SnCdSe2 (P4/mmm, #123), with the lattice vectors of SnGeSe2
functional: r²SCAN
density of electronic states g(E) within roughly 0.2 eV on either side of the Fermi level: 0.171 states/eV per atom
average band velocity magnitude at EF: 7.451 10⁵ m/s

PdNi2 (C2/m, #12)
functional: LDA
density of electronic states g(E) within roughly 0.2 eV on either side of the Fermi level: 1.679 states/eV per atom
electron spin polarization in an energy window around EF: -80.56 %
largest on-site spin moment: 0.728 μ_B

MnTe2 (Cmce)
functional: TPSS
density of electronic states g(E) within roughly 0.2 eV on either side of the Fermi level: 0.448 states/eV per atom
electron spin polarization in an energy window around EF: 61.02 %
largest on-site spin moment: 3.343 μ_B
experiment: MnTe2 (cubic, Pa-3): ordered moment = 5 μB (for Mn, 4.2 K)

MoSn2S4Se2 (P-3m1, #164)
functional: LDA
density of electronic states g(E) within roughly 0.2 eV on either side of the Fermi level: 0.293 states/eV per atom

Sc3Au2Si4 (C2/m)
functional: optB86b-vdW
density of electronic states g(E) within roughly 0.2 eV on either side of the Fermi level: 0.426 states/eV per atom

Ca2Ir4GaSi3 (P-4m2, #115)
functional: PBEsol
density of electronic states g(E) within roughly 0.2 eV on either side of the Fermi level: 0.389 states/eV per atom
Hill-averaged shear modulus GH: 55.84 GPa
E_VRH: 150.3 GPa
elastic stiffness constant C11: 229.5 GPa
elastic stiffness constant C12: 123.3 GPa
elastic stiffness constant C13: 131.1 GPa

rutile WO2 (P42/mnm, #136)
functional: PBEsol
density of electronic states g(E) within roughly 0.2 eV on either side of the Fermi level: 0.291 states/eV per atom

FeSn2 (I4/mcm, #140)
functional: PBEsol
density of electronic states g(E) within roughly 0.2 eV on either side of the Fermi level: 0.535 states/eV per atom
electron spin polarization in an energy window around EF: -25.45 %
largest on-site spin moment: 1.576 μ_B
magnetocrystalline anisotropy energy (positive for an easy axis): -0.247 meV per atom
Ku: -2.185 MJ/m³
orbital moment of the most magnetic element: 0.039 μ_B
experiment: ordered moment = 1.64 μB (C16 (CuAl2 type), for Fe, 5 K)

Y2Ni3ZnGe4 (P-4m2, #115), at 4 GPa
functional: r²SCAN
density of electronic states g(E) within roughly 0.2 eV on either side of the Fermi level: 0.332 states/eV per atom

Ti3Sn (Pm-3m, #221), (110) in-plane biaxial strain of +1.2%
functional: HSE06
density of electronic states g(E) within roughly 0.2 eV on either side of the Fermi level: 0.848 states/eV per atom
average band velocity magnitude at EF: 2.246 10⁵ m/s
strain energy per atom: 4.264 meV per atom
mean in-plane normal stress in the tension-positive convention: 3.035 GPa

B1 ScSb
functional: r²SCAN-L
density of electronic states g(E) within roughly 0.2 eV on either side of the Fermi level: 0.154 states/eV per atom
average band velocity magnitude at EF: 6.379 10⁵ m/s

Nb2Ti3V4 (P-3m1, #164), (0001) in-plane biaxial strain of +2%
functional: MS-B86bl
density of electronic states g(E) within roughly 0.2 eV on either side of the Fermi level: 1.114 states/eV per atom